First-principles data

Calculations on TiVO4 (titanium vanadium oxide) (P21/c, No. 14) (+0.5% biaxial strain in the (001) plane) with LDA yield a magnetic moment of 0.16 Bohr magnetons per atom.
Calculations on Bi2 Ga4 P1 Sb1 (I-42m, No. 121) (at 1 GPa) with GGA-PBEsol yield a volumetric strain of -1.823 %.
Calculations on BaCaHf2O6 (P4/mmm) with r²SCAN yield an atomic volume of 14.1 Å³ per atom.
Calculations on ZrPtS4 (P2/m) (-3% uniaxial strain along [010]) with PBE+D3(BJ) (remark: doubtful) yield a harmonic average of the effective mass of holes over crystal directions of 0.573 m0.
With EAM (force field), we obtain for Fe3Co2 intermetallic (Fmmm, No. 69) a Voigt–Reuss–Hill shear modulus of 63.88 GPa, a Young's modulus (Voigt–Reuss–Hill average) of 171.5 GPa, a Poisson's ratio (Hill) of 0.342, a longitudinal wave velocity of the polycrystalline aggregate of 5.672 km/s, a transverse sound velocity v_t of the polycrystalline aggregate of 2.778 km/s and a θ_D from elastic constants of 412.1 K.
Calculations on hexagonal InGaO3 (P63/mmc) (at 1.5 GPa) with GGA-PBEsol (remark: without LO-TO splitting) yield a top zone-centre optical mode of 657 cm-1.
With LDA, we obtain for CuPt-ordered InGaSb2 (R3m) an atomic volume of 30.8 Å³ per atom.
Calculations on La2 S2 Te1 (I4/mmm, No. 139) (at 6 GPa) with HSE06@PBE yield a calculated direct gap E_g,dir of 1.690 eV.
Calculations on Al3 As3 Ga1 Sb1 (R3m, No. 160) with PET-MAD-S 1.6+D3(BJ) (machine-learned potential) yield a formation enthalpy of -0.43 eV atom⁻¹.
With PBE+D3(BJ), we obtain for PbFCl-type BaFI (-2.25% uniaxial strain along [110], other dimensions held) (remark: doubtful) a harmonic average of the effective mass of holes over crystal directions of 0.885 m0.
With GGA-PBEsol, we obtain for B2 C2 Cu1 Li1 (Imm2, No. 44) (+0.8% uniaxial strain along [001]) an atomic volume of 8.1 Å³ per atom.
Calculations on Pt10Zn3Sn3 intermetallic (Amm2, No. 38) (-1.2% biaxial strain in the (100) plane) with SevenNet-0 (machine-learned potential) yield an atomic volume of 16.5 Å³ per atom.